Simulation summary

Compound & Space group & Case & Method & Remark & Result & observed \\
\hline
h-boron nitride & P6$_{3}$/mmc, No. 194 & under uniaxial strain of +1.6% in the [1$\bar{1}$00] direction, other dimensions fixed & rev-vdW-DF2 & doubtful & directional harmonic mean hole mass ⟨1/m$_{h}$*⟩⁻¹ 0.971 m_0 & - \\
ordered PbS$_{0.5}$Se$_{0.5}$ & Amm2, No. 38 & - & revPBE & - & directional harmonic mean hole mass ⟨1/m$_{h}$*⟩⁻¹ 0.216 m_0 & - \\
SnZn$_{2}$GeO$_{6}$ & R3, No. 146 & under uniaxial strain of +3% in the [0001] direction, other dimensions fixed & PBEsol+D3(BJ) & doubtful & directional harmonic mean hole mass ⟨1/m$_{h}$*⟩⁻¹ 2.335 m_0 & - \\
AlB$_{5}$N$_{6}$ & P$\bar{6}$2m, No. 189 & under uniaxial strain of +3% in the [1$\bar{1}$00] direction, other dimensions fixed & rev-vdW-DF2 & - & directional harmonic mean hole mass ⟨1/m$_{h}$*⟩⁻¹ 1.058 m_0; energy relative to the unstrained structure 18.67 meV/atom; longitudinal stress in uniaxial tension (+) or compression (−) 20.38 GPa & - \\
Ta$_{2}$LiKO$_{6}$ & C2, No. 5 & biaxial ε$_{∥}$ = +1%, (010) plane & DFT-LDA & - & directional harmonic mean hole mass ⟨1/m$_{h}$*⟩⁻¹ 1.596 m_0 & - \\
BiLiCs$_{2}$Br$_{6}$ & Fm$\bar{3}$m, No. 225 & under uniaxial strain of +0.5% in the [111] direction & PBE+D3 & doubtful & directional harmonic mean hole mass ⟨1/m$_{h}$*⟩⁻¹ 1.180 m_0 & - \\
K$_{2}$O$_{6}$BrCl & R3m, No. 160 & under uniaxial strain of +1.2% in the [1$\bar{1}$00] direction & GGA-PBEsol & - & directional harmonic mean hole mass ⟨1/m$_{h}$*⟩⁻¹ 2.095 m_0; energy relative to the unstrained structure 0.243 meV/atom; longitudinal stress in uniaxial tension (+) or compression (−) 0.359 GPa & - \\
Si (silicon) & C2/m, No. 12 & under uniaxial strain of +2.4% in the [100] direction & GGA-PBE & - & directional harmonic mean hole mass ⟨1/m$_{h}$*⟩⁻¹ 0.246 m_0; energy relative to the unstrained structure 4.479 meV/atom; longitudinal stress in uniaxial tension (+) or compression (−) 2.839 GPa & unstrained Si (phase not stated): hole mass = 0.16 m_e (lowest hole mass) \\
PbZnSSe & R3m, No. 160 & - & revPBE & - & directional harmonic mean hole mass ⟨1/m$_{h}$*⟩⁻¹ 0.517 m_0 & - \\
AuLa$_{4}$LiO$_{8}$ & Cmmm, No. 65 & under uniaxial strain of +4.5% in the [001] direction & GGA-PBE & - & directional harmonic mean hole mass ⟨1/m$_{h}$*⟩⁻¹ 3.973 m_0 & - \\
AlB$_{3}$N$_{4}$ & P$\bar{4}$m2, No. 115 & biaxial ε$_{∥}$ = -3%, (110) plane & r2SCAN meta-GGA & - & directional harmonic mean hole mass ⟨1/m$_{h}$*⟩⁻¹ 0.779 m_0; energy relative to the unstrained structure 28.89 meV/atom; ⟨σ$_{∥}$⟩ (tension positive) -22.84 GPa & - \\
ZnCd$_{5}$S$_{2}$Se$_{4}$ & P3m1, No. 156 & - & r2SCAN+D3(BJ) & - & directional harmonic mean hole mass ⟨1/m$_{h}$*⟩⁻¹ 0.368 m_0 & - \\
Ti$_{3}$GeO$_{8}$ & Pm, No. 6 & under uniaxial strain of +2% in the [010] direction, other dimensions fixed & GGA-PBEsol & - & directional harmonic mean hole mass ⟨1/m$_{h}$*⟩⁻¹ 2.462 m_0; energy relative to the unstrained structure 3.096 meV/atom; longitudinal stress in uniaxial tension (+) or compression (−) 3.528 GPa & - \\
ordered Sn$_{0.2}$Si$_{0.8}$C & P3m1, No. 156 & - & GFN1-xTB (tight binding) & - & directional harmonic mean hole mass ⟨1/m$_{h}$*⟩⁻¹ 1.085 m_0; shear modulus (VRH average) 121.4 GPa; aggregate Young's modulus Y (VRH) 302.7 GPa; stiffness matrix element C11 398.7 GPa; stiffness matrix element C12 123.0 GPa & - \\
cubic perovskite barium titanate & - & under uniaxial strain of +0.5% in the [110] direction & GLLB-SC & doubtful & directional harmonic mean hole mass ⟨1/m$_{h}$*⟩⁻¹ 1.567 m_0 & - \\
TiHfSr$_{3}$O$_{7}$ & I4mm, No. 107 & under biaxial strain of +2% in the (110) plane, other dimensions fixed & r2SCAN meta-GGA & - & directional harmonic mean hole mass ⟨1/m$_{h}$*⟩⁻¹ 1.491 m_0; energy relative to the unstrained structure 11.03 meV/atom; ⟨σ$_{∥}$⟩ (tension positive) 6.373 GPa & - \\